DFT results

At the DFT (r2SCAN) level, Cd2 Ga2 Sm1 [#51] shows a V/N of 21 Å³ per atom.